DFT results

With MACE-MPA-0 (machine-learned potential), we obtain for monoclinic V8CrMo in C2/m a VRH shear modulus G of 46.90 GPa, a Young's modulus E in the Hill approximation of 130.9 GPa, a Voigt-Reuss-Hill Poisson ratio ν_VRH of 0.396, a longitudinal sound velocity v_l (polycrystalline) of 6.281 km s⁻¹, a transverse elastic wave velocity in the polycrystal of 2.607 km s⁻¹ and an elastic Debye temperature θ_D of 370.0 K.
Calculations on monoclinic Cd5HgS3Te3 in Cm with PET-MAD-S 1.6 (machine-learned potential) yield a VRH shear modulus G of 13.74 GPa, a Young's modulus E in the Hill approximation of 37.51 GPa, a Voigt-Reuss-Hill Poisson ratio ν_VRH of 0.365, a longitudinal sound velocity v_l (polycrystalline) of 3.364 km s⁻¹, a transverse elastic wave velocity in the polycrystal of 1.552 km s⁻¹ and an elastic Debye temperature θ_D of 167.3 K.